NbAg2CuS3Te (Cc, no. 9) was studied in optPBE-vdW, where its electron effective mass equals 1.20 m_e.

PtTaSe4 (P-3m1, no. 164) (P-3m1 site ordering, fraction of unlike pairs = 0%) was studied in HSE06+D3(BJ), where its density of states within about 0.4 eV of the Fermi level equals 0.230 states/eV per atom.

Within DFT-PBEsol, SnSr2O4 (Fddd, no. 70) is found to have a median energy of the optical transitions of 8.139 eV.

MnLaGe (P4/nmm, no. 129) was studied in BEEF-vdW, where its volume equals 21.6 Å³/atom.

Co3CuAg4 (P4/mmm) was studied in DFT (r2SCAN), where its magnetic moment equals 0.74 μB/atom.

Within hybrid DFT (HSE06), Bi2Cu4AgNi5 (Cm, no. 8) is found to have a theoretical band gap of 0.00 eV.

Ta3Cr5 (P4/mmm) (on the lattice of V3Cr5) was studied in DFT (r2SCAN), where its mean distance to the nearest neighbour equals 2.447 Å and its mean distance from the Ta site to its 8 nearest neighbours equals 2.530 Å.

n-butane (C4H10) ((001) biaxial strain, ε_∥ = -3.6%, ε_⊥ = 0) was studied in MGGAC (remark: doubtful), where its hole mass (harmonic mean over directions) equals 3.181 m_e.

Mn2Fe2Ni3 (Imm2) was studied in MACE-MPA-0 (machine-learned potential), where its shear modulus (Hill average) equals 87.38 GPa, its Young's modulus (Hill average) equals 216.2 GPa, its Poisson's ratio (Hill average) equals 0.237, its longitudinal speed of sound in a polycrystal equals 5.500 km/s, its transverse speed of sound in a polycrystal equals 3.227 km/s and its elastic Debye temperature equals 475.4 K.

Sc3O (R-3c, no. 167) was studied in DFT (r2SCAN), where its formation energy equals -1.59 eV/atom.

HgAgF5 (Immm, no. 71) was studied in DFT-PBEsol, where its density equals 5.846 g/cm³, its mean distance to the nearest neighbour equals 2.047 Å, its lattice constant a equals 4.063 Å, its lattice constant b equals 6.724 Å, its lattice constant c equals 8.390 Å and its mean distance from the Ag site to its 6 nearest neighbours equals 2.063 Å.

MnVBaP2 (I-4m2, no. 119) ((001) in-plane biaxial strain of -0.75%) was studied in hybrid DFT (HSE06) (remark: doubtful), where its theoretical band gap equals 0.00 eV.